crystal; case; method; remark; IR intensity per cell with the field normal to the surface [km/mol]
clean (110) surface of molybdenum; "band of the C-C stretch of CH bonded to two C and Mo (mixed with the bend of CH bonded to two C and Mo; the highest in wavenumber of 3 such; one mode per cell) at the reacting site after the step C5H5* → C5H4* + H* (earlier: Cp is adsorbed alone), in-plane cell area of 1.1 nm²"; r2SCAN+rVV10; "not checked against measurements; the product may have lower forms"; 0.0
α-cristobalite SiO2(101) slab bearing 4.9 single silanols (≡Si-OH) per square nanometer of surface; "band of the rock of CH3 bonded to N (mixed with the antisymmetric N-C stretch of CH3 bonded to N; the 3rd highest in wavenumber of 3 such; 6 modes per cell) at the reacting site after the step Ge-O-H* + Hf(NMe2)4 → Ge-O-Hf(NMe2)3* + HNMe2 (earlier: GeCl4 binds at O-H and loses Cl as HCl, then H2O replaces the grafted group's Cl with OH, releasing HCl (three times)), in-plane cell area of 1.6 nm²"; GGA-PBEsol; "not checked against measurements; the product may have lower forms"; 15
otherwise clean Si(111)-2×2 with adatoms; "band of the Si-Cl stretch of Cl bonded to Si (mixed with the motion of the slab's own bonds; one mode per cell) at the reacting site before the step Cl* + H* → HCl(g) (at an adatom and the nearest rest atom (Si-Cl and Ge-H)), 1.5 nm² cell"; rev-vdW-DF2; not checked against measurements; 79
β-Si3N4(0001) surface terminated with 6.0 NH2 and 6.0 NH per nm²; "band of the antisymmetric N-H stretch of NH2 bonded to Hf (the lower in wavenumber of 2 such; one mode per cell) at the reacting site after the step N-HfCl2(NH2)* + NH3 → N-HfCl(NH2)2* + HCl (earlier: HfCl4 binds at N-H and loses Cl as HCl, then NH3 replaces the grafted group's Cl with NH2, releasing HCl), in-plane cell area of 1.5 nm²"; r2SCAN+rVV10; "not checked against measurements; the product may have lower forms"; 0.1